Computed values

Q: What does PBE+D3(BJ) give for ReVS3Se in P3m1, #156?
A: The ρ$_{calc}$ is 6.592 g/cm^3, the nearest-neighbor distance averaged over all atoms is 2.386 Å, the a is 3.206 Å, the c-axis length is 11.66 Å and the mean bond length between the V site and its 6 nearest neighbours is 2.405 Å.

Task: estimate the PBEsol result for GeZrO3 in Pm-3m.
Answer: ρ$_{calc}$ 5.138 g/cm^3, nearest-neighbor distance averaged over all atoms 2.215 Å, a 4.091 Å and mean bond length between the Zr site and its 6 nearest neighbours 2.045 Å

Task: estimate the PBE result for SnIn in Pm$\bar{3}$m.
Answer: ρ$_{calc}$ 6.959 g/cm^3, nearest-neighbor distance averaged over all atoms 3.308 Å, a 3.820 Å and shortest interatomic distance involving Sn 3.308 Å

As measured, InN (P63mc) has a density of 6.81 g/cm³ (298 K) and a = 3.533, c = 5.693 Å (300 K).
Task: estimate the PBE result for indium nitride.
Answer: ρ$_{calc}$ 6.691 g/cm^3, nearest-neighbor distance averaged over all atoms 2.179 Å, a 3.575 Å, c-axis length 5.778 Å and mean bond length between the N site and its 4 nearest neighbours 2.182 Å

Q: What does PBE give for FeCr3C4 in Pmmm?
A: The ρ$_{calc}$ is 6.345 g/cm^3, the nearest-neighbor distance averaged over all atoms is 2.030 Å, the a is 2.880 Å, the b is 4.095 Å, the c-axis length is 5.766 Å and the mean bond length between the Fe site and its 6 nearest neighbours is 2.037 Å.

Q: What does PBEsol give for ordered Cd$_{0.5}$Zn$_{0.5}$S in R3m?
A: The ρ$_{calc}$ is 4.588 g/cm^3, the nearest-neighbor distance averaged over all atoms is 2.370 Å, the a is 3.939 Å, the c-axis length is 19.55 Å and the mean bond length between the S site and its 4 nearest neighbours is 2.426 Å.

Q: What does PBE give for Cu3Bi2PS6 in P-3m1?
A: The ρ$_{calc}$ is 6.239 g/cm^3, the nearest-neighbor distance averaged over all atoms is 2.596 Å, the a is 3.769 Å, the c-axis length is 18.00 Å and the mean bond length between the Cu site and its 6 nearest neighbours is 2.549 Å.

In experiments on V2O5 (Pmmn), the density is 3.357 g/cm³.
Task: estimate the PBE result for vanadium pentoxide in Cmmm.
Answer: ρ$_{calc}$ 3.702 g/cm^3, nearest-neighbor distance averaged over all atoms 1.820 Å, a 3.640 Å, b 12.31 Å, c-axis length 3.642 Å and mean bond length between the V site and its 6 nearest neighbours 1.886 Å